crystal  system  theory  remark  longitudinal sound speed along c at open circuit [km/s]
wurtzite Al₀.₈₃Sc₀.₁₇N with 12.5% Y on the cation sublattice  zero pressure, one Al₃₄Sc₈Y₆N₄₈ SQS  r²SCAN  -  8.68
Ca/O co-substituted wurtzite Al₀.₆₇Sc₀.₃₃N (8.33% of cation sites Ca, 8.33% of anion sites O)  zero pressure, one Al₂₈Sc₁₆Ca₄N₄₄O₄ SQS  HSE  -  8.59
lithium- and titanium-codoped wurtzite GaN, with 4.17% and 8.33% of cation sites occupied, respectively  zero pressure, one Ga₄₂Ti₄Li₂N₄₈ SQS  GGA-PBEsol  not checked against measurements  7.69
wurtzite ZnS with 16.7% Ca on the cation sublattice  zero pressure, one Zn₄₀Ca₈S₄₈ SQS  DFT-LDA  not checked against measurements  4.79
gallium- and lutetium-codoped wurtzite AlN, with 12.5% and 12.5% of cation sites occupied, respectively  zero pressure, one Al₃₆Ga₆Lu₆N₄₈ SQS  r2SCAN+rVV10  -  8.41
wurtzite GaN with 25% Sc on the cation sublattice  (0001) film, equibiaxial strain -1%, one SQS realization, cell contents Ga₃₆Sc₁₂N₄₈  DFT-LDA  not checked against measurements  7.44
wurtzite ZnO doped with Ti (2.08% of cation sites), charge-compensated by cation vacancies (2.08% of cation sites)  zero pressure, one Zn₄₆TiO₄₈ SQS  r²SCAN  not checked against measurements  6.30
wurtzite GaN with 41.7% Gd on the cation sublattice  zero pressure, one Ga₂₈Gd₂₀N₄₈ SQS  r2SCAN+rVV10  not checked against measurements  5.55
wz-AlN with In on 16.7% of all cation sites, added plane by plane to adjacent (0001) layers  Al₄₀In₈N₄₈ cell at its equilibrium lattice parameters  r2SCAN+rVV10  -  9.70
zinc- and zirconium-codoped wurtzite Al₀.₇₅Sc₀.₂₅N, with 2.08% and 2.08% of cation sites occupied, respectively  zero pressure, one Al₃₄Sc₁₂ZrZnN₄₈ SQS  GGA-PBEsol  -  8.78
wurtzite ZnO with 25% Cd on the cation sublattice  (0001) film, equibiaxial strain -1%, one SQS realization, cell contents Zn₃₆Cd₁₂O₄₈  r2SCAN+rVV10  not checked against measurements  6.01
wurtzite Al₀.₆₇Sc₀.₃₃N with 16.7% B on the cation sublattice  (0001) film, equibiaxial strain -3%, one SQS realization, cell contents Al₂₄Sc₁₆B₈N₄₈  DFT-LDA  not checked against measurements  8.82
wurtzite Al₀.₇₅Sc₀.₂₅N doped with Hf (6.25% of cation sites), charge-compensated by cation vacancies (2.08% of cation sites)  (0001) film, equibiaxial strain +1%, one SQS realization, cell contents Al₃₂Sc₁₂Hf₃N₄₈  GGA-PBEsol  not checked against measurements  7.82
wurtzite Al₀.₈₃Sc₀.₁₇N with 2.08% Y on the cation sublattice  zero pressure, one Al₃₉Sc₈YN₄₈ SQS  HSE  -  9.67
magnesium- and hafnium-codoped wurtzite GaN, with 25% and 25% of cation sites occupied, respectively  zero pressure, one Ga₂₄Mg₁₂Hf₁₂N₄₈ SQS  GGA-PBEsol  not checked against measurements  5.66
calcium- and titanium-codoped wurtzite GaN, with 4.17% and 4.17% of cation sites occupied, respectively  zero pressure, one Ga₄₄Ca₂Ti₂N₄₈ SQS  DFT-LDA  not checked against measurements  7.81
wurtzite ZnO with 33.3% Mg on the cation sublattice  (0001) film, equibiaxial strain +1%, one SQS realization, cell contents Zn₃₂Mg₁₆O₄₈  DFT-LDA  not checked against measurements  6.65
lithium- and hafnium-codoped wurtzite AlN, with 8.33% and 16.7% of cation sites occupied, respectively  zero pressure, one Al₃₆Hf₈Li₄N₄₈ SQS  DFT-LDA  -  7.53
wurtzite Al₀.₆₇Sc₀.₃₃N with 2.08% B on the cation sublattice  zero pressure, one Al₃₁Sc₁₆BN₄₈ SQS  GGA-PBEsol  -  8.52
wurtzite Al0.67Sc0.33N with Ga on 25% of the cation sites  stress-free, one quasi-random Al20Sc16Ga12N48 cell  DFT-LDA  -  7.83
(Mg, Zr)-codoped wurtzite AlN (12.5% and 12.5% of cation sites, respectively) with consecutive basal planes filled in turn by the dopants  Al₃₆Mg₆Zr₆N₄₈ cell at its equilibrium lattice parameters  DFT-LDA  -  9.45
wurtzite AlN with 8.33% Lu on the cation sublattice  (0001) film, equibiaxial strain 0%, one SQS realization, cell contents Al₄₄Lu₄N₄₈  DFT-LDA  not checked against measurements  9.21
wurtzite Al₀.₆₇Sc₀.₃₃N with 16.7% Y on the cation sublattice  (0001) film, equibiaxial strain +1%, one SQS realization, cell contents Al₂₄Sc₁₆Y₈N₄₈  r2SCAN+rVV10  not checked against measurements  7.74
wurtzite Al₀.₈₃Sc₀.₁₇N with 2.08% La on the cation sublattice  zero pressure, one Al₃₉Sc₈LaN₄₈ SQS  HSE  -  9.58